DFT results

| Crystal | Case | Theory | Newly formed Ge–H bond distance in the product state [Å] |
|---|---|---|---|
| (111)-oriented germanium in which every top surface atom carries one H atom | etch step (*Ge)SiHCl2 + HF(g) → *GeH + SiHCl2F(g) (HF breaking the last Si-Ge back bond), A_cell = 1.25 nm² | r2SCAN+rVV10 | 1.54 |